Calculated properties

r²SCAN run on ZrNi2Si2 [I4/mmm], interstitial B finished: binding energy of a single interstitial B atom = -1.82 eV, V(host + one B atom) − V(host) = 8.1 Å3, change in total cell magnetisation on addition of one boron atom = 0.00 Bohr magnetons